Calculated properties

With PBE, we obtain for W<sub>3</sub>MoSi<sub>8</sub> (space group No. 12) a density of states within about 0.4 eV of the Fermi energy of 0.124 states/eV per atom.
With PBEsol, we obtain for η-MgZn<sub>2</sub> (space group No. 194) (remark: doubtful) a density of states within about 0.4 eV of the Fermi energy of 0.278 states/eV per atom.
Calculations on CsKNO<sub>8</sub>I (space group No. 119) with PBE (remark: doubtful: the average over energy may be far from the value at the Fermi level itself, and can even change the other way) yield a density of states within about 0.4 eV of the Fermi energy of 0.638 states/eV per atom.
Calculations on YInSnMoS<sub>8</sub> (space group No. 119) (external pressure of 3 GPa) with vdW-DF2 (remark: doubtful) yield a density of states within about 0.4 eV of the Fermi energy of 0.271 states/eV per atom.
Calculations on SnPd<sub>4</sub>Te<sub>5</sub>Se<sub>5</sub> (space group No. 156) ([1-100] axis strained uniaxially by -1.5%) with r²SCAN+rVV10 yield a density of states within about 0.4 eV of the Fermi energy of 0.452 states/eV per atom, an energy relative to the unstrained structure of 1.129 meV per atom and a uniaxial stress (+ tensile, − compressive) of -0.949 GPa.
Calculations on W<sub>3</sub>MoGeSi<sub>7</sub> (space group No. 25) ([001], [010] shear strain component = +0.75%) with r2SCAN yield a density of states within about 0.4 eV of the Fermi energy of 0.108 states/eV per atom, an energy relative to the unstrained structure of 0.502 meV per atom and a τ of 1.577 GPa.
Calculations on MoAl<sub>5</sub> (space group No. 182) ([0001] axis strained uniaxially by -1%) with r2SCAN yield a density of states within about 0.4 eV of the Fermi energy of 0.182 states/eV per atom, an energy relative to the unstrained structure of 1.291 meV per atom and a uniaxial stress (+ tensile, − compressive) of -2.833 GPa.
With PBE+D3(BJ), we obtain for Be<sub>4</sub>TeSe<sub>7</sub> (space group No. 216) (remark: doubtful) a density of states within about 0.4 eV of the Fermi energy of 0.556 states/eV per atom.
Calculations on ZrNb4VN6 (space group P3m1) (at 12 GPa) with LDA yield a density of states within about 0.4 eV of the Fermi energy of 0.513 states/eV per atom.
Calculations on Ti3W2VN6 (space group Amm2) (at 6 GPa) with LDA yield a density of states within about 0.4 eV of the Fermi energy of 0.401 states/eV per atom.
With PW91, we obtain for InAgO (space group P-42m) a density of states within about 0.4 eV of the Fermi energy of 0.208 states/eV per atom.
Calculations on W<sub>3</sub>MoS<sub>2</sub>Te<sub>6</sub> (space group No. 6) ([100] axis strained uniaxially by -1.2%) with rev-vdW-DF2 yield a density of states within about 0.4 eV of the Fermi energy of 0.294 states/eV per atom, an energy relative to the unstrained structure of 1.289 meV per atom and a uniaxial stress (+ tensile, − compressive) of -1.633 GPa.
With r²SCAN+rVV10, we obtain for NbTiGe<sub>2</sub> (space group No. 47) a density of states within about 0.4 eV of the Fermi energy of 0.529 states/eV per atom.
With LDA, we obtain for chromium nitride (space group No. 139) (remark: doubtful: the average over energy may be far from the value at the Fermi level itself, and can even change the other way) a density of states within about 0.4 eV of the Fermi energy of 0.790 states/eV per atom.
Calculations on HfZr4Ti3Si8 (space group Pm) with PBE yield a density of states within about 0.4 eV of the Fermi energy of 0.364 states/eV per atom.
Calculations on NbTi<sub>3</sub>O<sub>8</sub> (space group No. 25) (+2.4% biaxial strain parallel to (010), zero out-of-plane strain) with PBE (remark: doubtful) yield a density of states within about 0.4 eV of the Fermi energy of 0.355 states/eV per atom.